[r2SCAN+rVV10] Rb2Zn2AsP (P-6m2): nearest-neighbour Zn–As distance = 2.39 Å, nearest-neighbour Zn–P distance = 2.39 Å, nearest-neighbour Rb–Zn distance = 3.58 Å